First-principles data

When thermal-mode ALD Ru on Ru(0001) (precursor: RuOF4, co-reactant: CO) (doses: 10 Pa for 2 s then 100 Pa for 10 s, with 5 s purges) is calculated with a mean-field microkinetic model on optB88-vdW//rev-vdW-DF2 (worse than guessing on published processes) (remark: this model missed its lab check; no growth of Ru; that may be false, as this functional puts deposition too far uphill), the net growth per cycle (GPC) of Ru at 100 °C is 0.00 atoms/nm² and the net growth per cycle (GPC) of Ru at 300 °C is 0.033 atoms/nm².